MgZr2Au3 [P4/mmm] | r2SCAN | volume 19 Å³/atom
NiCrTe3 [R-3] | r2SCAN | site moments (Ni) 0.85 μB | site moments (Cr) 3.28 μB | site moments (Te) -0.07 μB
CaRhAuSi2 [I-4m2] | r2SCAN | formation energy -0.7 eV/atom
Ba2OSe [Pmn21] | r2SCAN+rVV10 shifted to the HSE06 gap | refractive index at 589 nm (along a) 2.21 | refractive index at 589 nm (along b) 2.23 | refractive index at 589 nm (along c) 2.23
LaIr [Cmcm] | r2SCAN | states at the Fermi level per eV per atom of its element (La 5d) 0.15 | states at the Fermi level per eV per atom of its element (La 4f) 0.019 | states at the Fermi level per eV per atom of its element (Ir 5d) 0.13
GdYBr6 [C2] | r2SCAN+rVV10 | hole density of states mass 1.4 m_e | effective density of valence states at 300 K 4.3e+19 per cm³ | distance to the next valence band of its spin 0.14 eV | distance to the valence top of the other spin 0.10 eV
Zr12TiIn3 [P4/mmm] | r2SCAN | states at the Fermi level per eV per atom of its element (Zr 4d) 0.92 | states at the Fermi level per eV per atom of its element (Ti 3d) 1.14 | states at the Fermi level per eV per atom of its element (In 5s) 0.028 | states at the Fermi level per eV per atom of its element (In 5p) 0.28
lithium hexafluorotitanate [P42/mnm] | r2SCAN | mean electron effective mass 45.00 m_e